Calculated properties

With DFT (r2SCAN), we obtain for ordered CsO4I0.5Br0.5 (I-4m2) a formation energy referenced to the I41/amd phases of CsO4Br and CsO4I of 1.137 meV per atom.